DFT results

As1 F1 Ni1 in #10 by r²SCAN → first-neighbor distance r(Ni–F) 2.01 Å, shortest As–As bond length 2.41 Å
(C₄H₆O₂N₂)(C₄H₄O₄) in #2 by r2SCAN+rVV10 → first-neighbor distance r(H–O) 1.02 Å, first-neighbor distance r(H–N) 1.03 Å, first-neighbor distance r(C–H) 1.09 Å, first-neighbor distance r(C–O) 1.23 Å
Fe2 Sb1 Y6 in #71 by r²SCAN → shortest Fe–Fe bond length 2.19 Å, first-neighbor distance r(Y–Fe) 2.85 Å, first-neighbor distance r(Y–Sb) 3.12 Å
F10 Hg4 Pb1 in #87 by r²SCAN → first-neighbor distance r(Hg–F) 2.41 Å, first-neighbor distance r(Pb–F) 2.49 Å